## NiSi (Pnma, #62), pair formed by an off-center O_Ni substitutional defect and an interstitial H atom, MnP-structured host, 96-site supercell, separation 2.68 Å, disjoint first-neighbour shells, local environment of H: 3 Ni, 1 Si and of O: 3 Si
r²SCAN results
remark: not checked against measurements; may include binding to the vacancy beside O
pair binding energy (positive when binding is favorable): 0.029 eV

## one O atom on free-standing graphene with one divacancy (V2)
HSE06-D3(BJ) on r2SCAN+rVV10 geometries results
remark: barely checked against measurements
E(host) + E(free atom) − E(host + atom) at the lowest-energy site: 7.22 eV
energy relative to ½ O2, at its deepest site: -4.54 eV
energy of the deepest site relative to adsorption on the pristine sheet: -5.62 eV

## Mo (Im-3m, #229), O_i–S_Mo defect pair, pair at 2.79 Å in a cell of 108 lattice sites, no bridging host atoms, 5 Mo in the first shell of O
PBEsol on rescaled r2SCAN geometries results
remark: not checked against measurements; the interaction reaches far, so further shells and periodic images may matter
pair binding energy (positive when binding is favorable): 1.140 eV

## single Re adatom on a free-standing pristine 1T-SnS2 monolayer
RPBE on r2SCAN+rVV10 geometries results
remark: the same calculation in r2SCAN+rVV10 missed its lab check; a lower state that displaces an atom of the sheet isn't counted
depth of the deepest binding site below the free-atom energy (positive if bound): 5.12 eV

## Cs adatom on a free-standing 1T-HfS2 monolayer with a nearest-neighbour S divacancy across the layer, one vacancy in the top and one in the bottom face
r2SCAN+rVV10 results
remark: this method missed its lab check
depth of the deepest binding site below the free-atom energy (positive if bound): 2.88 eV
relative energy of the permeation transition state (reference: isolated atom): 0.96 eV
energy relative to bulk Cs at its deepest site: -2.10 eV
ΔETS for passing through the sheet (ref. bulk Cs): 1.73 eV
ΔE at the most stable site, relative to an adatom on the defect-free sheet: 0.12 eV
ETS for penetration vs. adatom on the pristine sheet: 3.96 eV

## isolated Sr atom on defective free-standing ML GaS (one V_S, upper face)
r2SCAN+rVV10 results
remark: this method missed its lab check
depth of the deepest binding site below the free-atom energy (positive if bound): 3.09 eV
relative energy of the permeation transition state (reference: isolated atom): -0.75 eV
energy relative to bulk Sr at its deepest site: -1.12 eV
ΔETS for passing through the sheet (ref. bulk Sr): 1.23 eV
ΔE at the most stable site, relative to an adatom on the defect-free sheet: -1.42 eV
ETS for penetration vs. adatom on the pristine sheet: 0.93 eV

## Ru (P6_3/mmc, #194), substitutional-interstitial Ta-C pair (Ta on the Ru site), supercell of 96 sites, pair distance 2.12 Å, 4 shared host neighbours, C with 5 neighbouring Ru
RPBE on rescaled r2SCAN geometries results
remark: not checked against measurements
pair binding energy (positive when binding is favorable): 0.218 eV

## RuAl (Pm-3m), F-O pair (F off-centre on a vacant Ru site and interstitial O), CsCl type structure, 108-site supercell, 2.60 Å apart, sharing no host neighbours, F beside 2 Al, O beside 2 Al
r²SCAN results
remark: not checked against measurements; may include binding to the vacancy beside F
pair binding energy (positive when binding is favorable): 1.216 eV